First-principles data

compound & space group & system & theory & remark & result \\
\hline
m-hafnia & - & Sn-Nb pair (Sn$_{\mathrm{Hf}}$–Nb$_{\mathrm{Hf}}$), charge 0, spin 1/2, about C1 symmetry, nucleus: O with 1 Nb at 1.98 Å, 1 Hf at 2.09 Å and 1 Sn at 2.12 Å, 1.98 Å from the atom with the most spin & HSE06 & the sign means little, as η is near 1 & nuclear quadrupole coupling constant of ¹⁷O -1.44 MHz; EFG asymmetry (V$_{xx}$ − V$_{yy}$)/V$_{zz}$ 0.91 \\
4H-SiC & P63mc & C on Si's site next to P on Si's site, 4H polytype, charge 0, spin 1/2, on the quasi-cubic site of Si and the quasi-cubic site of Si, about C1 symmetry, nucleus: Si with 4 C at 1.88 to 1.90 Å, 2.68 Å from the atom with the most spin & r²SCAN on HSE06 geometries & this charge is never the stable one & local spin population from Voronoi analysis 0.031 electrons \\
Ti(N(CH3)2)2Cl2 adsorbed on Si-terminated C54-TiSi2(111) precovered with 17.6 Ti per nm² & - & 1.36 nm² cell & rev-vdW-DF2 & the program warned about an electronic state; an adsorbed state may be short-lived; it may split as it lands & adsorption-induced work function change -0.36 eV; highest-frequency harmonic mode of the adsorbate 3043 cm-1 \\
zinc-blende gallium antimonide & F-43m & Pd substitutional on Ga & DD-RSH-CAM & an unsure finite-size correction; may be too deep & ZPL energy for hole capture by the -2 charge state 0.66 eV; relaxation energy for hole capture in charge state -2 0.09 eV; average phonon energy for hole capture in charge state -2 19 meV; lower bound to the Huang-Rhys S factor for hole capture at a centre in charge state -2 4.5; classical nonradiative hole-trapping barrier (defect charge -2 before capture) 0.93 eV; PL band maximum ħω_max for radiative capture of a VBM hole in charge state -2 0.57 eV \\
amorphous Ga-Zn oxide (Ga:Zn = 1:1) & - & O atom (neighbours Zn at 1.89 Å (which has 3 O), Zn at 1.91 Å (3 O), Zn at 1.95 Å (4 O), Zn at 2.13 Å (4 O); 2.73 Å from the defect) at an O vacancy (charge +2; the missing O was bonded to 1 Ga and 2 Zn; nearest metals Ga at 2.3 Å, Zn at 2.4 Å, Zn at 2.9 Å, Ga at 2.9 Å and Ga at 3.1 Å) & r2SCAN & not checked against measurements; a learned potential made the glass; without the cell's charged background, about 0.2 eV higher per unit of positive charge; with the core hole its sign may differ & initial-state O 1s core-level binding energy shift relative to the O average in the defect-free film 0.35 eV; O 1s binding energy shift in the initial-state approximation, relative to the same atom without the defect 0.67 eV \\
amorphous In-Ga-Zn oxide (In:Ga:Zn = 1:2:1) & - & O atom (bonded to 1 Ga and 3 Zn; 2.48 Å from the defect) at an O vacancy with one H 3.9 Å away (charge -1; as H on metal; the missing O was bonded to 1 In and 2 Ga; the metals nearest to the vacant site are In at 1.4 Å, Ga at 1.7 Å, Zn at 2.2 Å, Ga at 2.8 Å and Zn at 3.6 Å) & HSE06 on r²SCAN geometries & such values missed their lab check; a learned potential made the glass; metals trap two of the electrons, and in HSE06 such forms are almost never as stable as charge +1; the sign means little, as η is near 1 & ¹⁷O C_Q 2.44 MHz \\
(Li, Ti)-codoped w-GaN with Li on 8.33% and Ti on 16.7% of cation sites & - & fully relaxed, single Ga$_{36}$Ti$_{8}$Li$_{4}$N$_{48}$ SQS & HSE06 on r²SCAN+rVV10 geometries & this method missed its lab check & calculated band-gap energy (counting any defect levels) 2.1 eV \\
Ta diffusion along the coincidence interface of Rh(111) with Si-terminated 3C-SiC(111) & - & 4:3 surface unit cells, twist angle 30°, in-plane strain in SiC of 0.7% and 0.7% & PBEsol & the same calculation in r2SCAN missed its lab check; an idealized interface & segregation energy referenced to the solute's lowest-energy site in bulk Rh (negative values favor segregation) -0.12 eV \\
gaseous Mg(tBu)2 & - & name: bis(tert-butyl)magnesium & ωB97X-D3(BJ) & - & q$_{Hirshfeld}$(Mg) 0.64 e; Hirshfeld charge on each tert-butyl ligand -0.32 e \\
bare Cu2O(111) & - & etch step SOCl2(g) → Cl (on 1 Cu) + SOCl (on 3 Cu), with the surface's Cu-Cu and Cu-Cu formed, and Cu-Cu, Cu-Cu, Cu-Cu and Cu-Cu parted (SOCl2 breaking its S-Cl bond), 1.24 nm² cell & r²SCAN+rVV10 & the surface is metastable, as it has a lower form & E$_{HOMO}$ − E$_{vac}$ of the slab before reaction -5.19 eV; energy of the lowest unoccupied state of the initial slab, referenced to vacuum -4.31 eV; outward supercell dipole with surface-bound products minus that of the starting surface -0.26 e Å \\
ZnF$_{2}$(110) plus one ZnF$_{2}$ unit & - & ligand transfer F* + SiCl4 → Cl* + SiFCl3, which hands Cl to the added Zn atom (originally bonded to 5 F), in-plane supercell area: 1.65 nm2 & RPBE//r²SCAN+rVV10 & r2SCAN+rVV10 missed its lab check on barriers; a barrierless path may exist; the product has a lower form & overall energy barrier, desorption included (largest energy rise from any state to any later state) 0.42 eV \\
CHCNH adsorbed on Al/Cu-terminated η2-CuAl (001) (b < c < a axis convention) & - & - & optB88-vdW//rev-vdW-DF2 & the same calculation in rev-vdW-DF2 missed its lab check & formation energy relative to CH$_{4}$(g), NH$_{3}$(g) and H$_{2}$(g) 2.60 eV \\
amorphous mixed oxide of indium, gallium and zinc in the atomic proportions 1:4:1 & - & Zn atom (with a share of the trapped electrons; neighbours O at 2.00, 2.00, 2.23 and 2.39 Å; nearest metal Ga at 2.33 Å; 2.39 Å from the defect) at interstitial H (charge -1; as a hydroxyl; nearest metals Zn at 2.4 Å, Ga at 2.5 Å, Zn at 2.6 Å, Ga at 2.6 Å and In at 3.1 Å) & LAK on r²SCAN geometries & such values missed their lab check; a learned potential made the glass; metals trap two of the electrons, and in HSE06 such forms are almost never as stable as charge +1; includes a lasting rearrangement of the glass & ⁶⁷Zn quadrupole coupling constant (C_Q) 21.0 MHz; electric-field-gradient (EFG) asymmetry η 0.64 \\
titanium diboride (TiB$_{2}$) & P6/mmm & diffusion of interstitial N & RPBE on rescaled r²SCAN geometries & not checked against measurements; one hop wasn't confirmed by a DFT saddle, so a barrier may be higher; reaching this path from the most stable site may cost more & migration barrier for 3D diffusion without ZPE correction 0.38 eV; 3D diffusion barrier with r2SCAN zero-point correction 0.35 eV \\
OH-terminated anatase TiO$_{2}$(001) with 4.7 terminal OH groups per nm² & - & reaction O-H* + AlMe2(OiPr) → O-AlMe(OiPr)* + CH4 (first ligand exchange), 1.28 nm² simulation cell & ωB97M-V//r²SCAN+rVV10 & not checked against measurements & pre-reaction adsorption energy, negative when bound -2.32 eV; E(separated products) − E(separated reactants) -3.03 eV; ΔE$_{rxn}$ from the separated reactants to the separated products, at the most favourable site found -3.41 eV; reaction energy to the adsorbed product state, referenced to the separated reactants, before desorption -3.21 eV; energy required to desorb the gaseous product 0.18 eV \\
InAlP$_{2}$ (P-4m2) with 6.25% of the P sites occupied by Se (1.4×10²¹ cm⁻³) & - & non-SOC calculation, ordered alloy host at its undoped r2SCAN lattice constants, periodic neutral impurity array & r2SCAN & not checked against measurements & ΔE$_{VBM}$ (doped minus undoped, host cores aligned) -0.103 eV; spectral weight retained by the valence band edge 97 %; percentage contribution of selenium to the valence band maximum (VBM) 2.9 %; ΔE$_{C}$ on doping (host-core aligned) -0.084 eV; retained spectral weight at the conduction band minimum (CBM) 93 %; projection of the CBM state onto Se 3.4 % \\
an adlayer of dmap on Ni/Si-terminated NiSi(010) (axes b < a < c) & - & 1.73 nm² cell, dmap: 1-dimethylamino-2-propoxide & rev-vdW-DF2 & - & surface work function at 0.6 adsorbates/nm² 3.94 eV; mean Bader charge per adsorbate at 0.6 per nm² -0.83 e; surface work function at 1.2 adsorbates/nm² 3.29 eV; mean Bader charge per adsorbate at 1.2 per nm² -0.85 e; surface work function at 1.7 adsorbates/nm² 2.91 eV; mean Bader charge per adsorbate at 1.7 per nm² -0.88 e \\
gaseous TiF2Cl2 & - & name: dichlorodifluorotitanium & binary-encounter-Bethe (BEB) theory on G0W0 levels//ωB97X-D3(BJ) & not checked against measurements & Maxwell-averaged electron ionisation rate coefficient ⟨σv⟩ at T$_{e}$ = 2 eV 1.1e-16 m³/s; Maxwell-averaged electron ionisation rate coefficient ⟨σv⟩ at T$_{e}$ = 3 eV 1.3e-15 m³/s; Maxwell-averaged electron ionisation rate coefficient ⟨σv⟩ at T$_{e}$ = 5 eV 1.1e-14 m³/s; Maxwell-averaged electron ionisation rate coefficient ⟨σv⟩ at T$_{e}$ = 10 eV 6.9e-14 m³/s \\
decomposition of adsorbed SiH$_{3}$N(C(CH$_{3}$)(NCH(CH$_{3}$)$_{2}$))(CH(CH$_{3}$)$_{2}$) to adsorbed N,N'-diisopropylacetamidinate and adsorbed SiH$_{3}$ on Cu(111) & - & iPr-amd: N,N'-diisopropylacetamidinate & harmonic transition-state theory on r²SCAN+rVV10//rev-vdW-DF2 & the same calculation in rev-vdW-DF2 missed its lab check on barriers; a lower, chelated state may have been missed & log10 of the forward rate coefficient in s⁻¹ at 200 °C 7.5; log10 of the forward rate coefficient in s⁻¹ at 300 °C 8.4; log10 of the forward rate coefficient in s⁻¹ at 400 °C 9.0 \\
zinc-blende gallium(III) arsenide & - & O-Ga pair (O$_{\mathrm{As}}$–Ga$_{\mathrm{As}}$), charge 0, spin 1/2, about C1 symmetry, nucleus: Ga with 4 Ga at 2.37 to 2.50 Å, part of the defect and with the most spin & PBEsol on HSE06 geometries & - & local spin population from Voronoi analysis 0.197 electrons \\
amorphous In-Ga-Zn oxide (In:Ga:Zn = 2:1:3) & - & O atom (bonded to 1 In, 2 Ga and 1 Zn; 2.47 Å from the defect) at interstitial H (charge +1; as a hydroxyl; nearest metals Zn at 2.4 Å, Ga at 2.4 Å, In at 2.4 Å, Zn at 2.6 Å and In at 2.7 Å) & LAK on r²SCAN geometries & such values missed their lab check; a learned potential made the glass; includes a lasting rearrangement of the glass & ¹⁷O C_Q -3.33 MHz \\
CdTe:Na (F-43m, N_Na = 4.5×10²⁰ cm⁻³, 3.12% of Cd sites) & - & ordered array of charge-neutral dopants, undoped lattice constants from r2SCAN+rVV10 & r2SCAN & not checked against measurements & change in Fermi level penetration into the valence band caused by the spin–orbit interaction (undoped host, rigid-band model, matched hole concentration) 0.107 eV \\
B1 magnesia & - & Na-N pair (Na$_{\mathrm{Mg}}$–N$_{\mathrm{O}}$), charge +4, Cs symmetry, local vibrational mode: the 3rd highest of 3 & PBEsol at r²SCAN's lattice & its lab check passed, but had no case like this & harmonic vibrational frequency 762 cm-1 \\
boron nitride (BN) & F-43m & vanadium substitutional on B, spin magnetic moments of 2 and 3 μB in charge states 0 and -1, respectively & HSE06 & such values missed their lab check & Franck–Condon shift d$_{FC}$ in charge state 0, from the geometry of charge state -1 0.49 eV; dimensionless Huang–Rhys coupling constant S for the defect relaxing in charge state 0 from its charge -1 geometry 5.5; effective vibrational energy ħΩ of the charge 0 state along the 0/-1 configuration coordinate 74 meV; Franck–Condon shift d$_{FC}$ in charge state -1, from the geometry of charge state 0 0.46 eV; dimensionless Huang–Rhys coupling constant S for the defect relaxing in charge state -1 from its charge 0 geometry 5.2; effective vibrational energy ħΩ of the charge -1 state along the 0/-1 configuration coordinate 72 meV \\
α-cristobalite SiO2(101) with 4.9 single silanols per nm² & - & band of the Si-O stretch of O bonded to Hf and Si (mixed with the Hf-O stretch of O bonded to Hf and Si; one mode per cell) at the reacting site after the step O-HfCl3* + H → O-HfCl2* + HCl (earlier: HfCl4 binds at O-H and loses Cl as HCl), 1.6 nm² cell & r²SCAN+rVV10 & the product may have lower forms & bond length averaged over the stretching bonds 1.608 angstrom; axial component of the bond's Cartesian interatomic force constant 26.0 eV/Å²; relative contribution of the named vibration to the band 58 % \\
CH2CCH adsorbed on Mo/Si-terminated tetragonal MoSi2(110) & - & - & optB88-vdW//rev-vdW-DF2 & the same calculation in rev-vdW-DF2 missed its lab check & energy of formation from CH$_{4}$(g) and H$_{2}$(g) 2.67 eV \\
beta-silicon nitride & - & C-Al pair (C$_{\mathrm{Si}}$–Al$_{\mathrm{Si}}$), spin magnetic moments of 1 and 0 μB in charge states -2 and -3, respectively & DD-r²SCAN & the pair isn't bound at some charges & generalised configuration coordinate offset ΔQ between the -2 and -3 charge states 2.42 amu^½ Å; largest single-atom relaxation between charge states -2 and -3 0.42 angstrom \\
Re at the Σ5 (310)[001] symmetric tilt grain boundary in bcc W & - & one solute atom per 0.79 nm² & RPBE & only its sign in r2SCAN was checked against measurements & Rice-Wang embrittlement energy per solute atom, signed negative for embrittlers and positive for cohesion enhancers, solute at its lowest-energy site on either fracture surface 0.07 eV \\
interstitial oxygen near the SiO$_{2}$/Si(110) heterointerface & - & amorphous SiO$_{2}$ layer, 4.8 Å away from interface 1, bonded to 2 silicon atom(s) when the charge is 0 and 2 when it is -2 & r2SCAN & one site in one model; a metastable level in HSE06; the defect moves or rebonds away from this site; its depth differs with its charge; the same calculation in HSE06 missed its lab check & ε(0/-1) − E$_{VBM}$, Si 0.31 eV \\
PF$_{3}$ adsorbed on a MnP-type RhSi(011) slab (axes b < a < c), Si-terminated and precovered with 12.6 Si per nm² & - & periodic surface cell of 1.58 square nanometres & r²SCAN+rVV10//rev-vdW-DF2 & the same calculation in rev-vdW-DF2 missed its lab check on clean surfaces; the search may have missed a lower arrangement of the layer & adsorption energy (negative values indicate binding) -0.60 eV; shift in adsorption energy vs. the clean surface (positive if weaker) 0.86 eV \\
bimolecular oxidative-addition reaction between RhH(PF$_{3}$)$_{3}$(g) and H$_{2}$O(g) producing RhH$_{2}$(OH)(PF$_{3}$)$_{3}$(g) & - & - & ωB97M-V//ωB97X-D3(BJ) & - & Eckart tunneling coefficient of the highest-lying transition state at 100 °C 2.8; Eckart tunneling coefficient of the highest-lying transition state at 200 °C 1.8; Eckart tunneling coefficient of the highest-lying transition state at 300 °C 1.5; Eckart tunneling coefficient of the highest-lying transition state at 400 °C 1.3 \\
rhombohedral LAO & - & N-Hf pair (N$_{\mathrm{O}}$–Hf$_{\mathrm{Al}}$), charge +2, atom: O with 1 N at 1.55 Å, 1 Al at 1.87 Å and 4 La at 2.47 to 3.22 Å, 1.5 Å from the defect & HSE06 ΔSCF on r²SCAN geometries & such values missed their lab check & O 1s BE shift vs. pristine crystal 2.49 eV \\